Computed values

* orthorhombic Au1 Cu1 Zn5 (space group Imma): r2SCAN meta-GGA absolute value of the nuclear quadrupole coupling constant of gold 153 MHz, highest-frequency Au NQR line 76.9 MHz